Computed values

| formula | case | functional | remark | result |
|---|---|---|---|---|
| amorphous WO3 with an OH density of 4.1 nm⁻², as a model of native W oxide | reaction HfCp(NMe2)3 → Hf(C5H5)(NMe2)2* + NMe2* (HfCp(NMe2)3 = (cyclopentadienyl)tris(dimethylamido)hafnium), supercell area of 1.46 nm² | HSE06-D3(BJ)//r2SCAN+rVV10 | r2SCAN+rVV10 missed its lab check on barriers; one patch of a glass that a learned potential made | E_TS − E_IS, with the adsorbed state as initial state (IS) 0.07 eV; apparent activation energy relative to the separated reactants -1.48 eV |
| amorphous InGaZnO4 with 6.9 OH per nm² | reaction O-H* + O-AlMe(OiPr)* → (O)2Al(OiPr)* + CH4 (later ligand exchange; following O-H* + AlMe2(OiPr) → O-AlMe(OiPr)* + CH4; the grafted Al is bonded to two O of the surface), 1.16 nm² cell | HSE06-D3(BJ)//r2SCAN+rVV10 | r2SCAN+rVV10 missed its lab check on barriers; one patch of a glass that a learned potential made | activation energy E_a 2.04 eV; reverse reaction barrier measured from an intermediate 1.89 eV |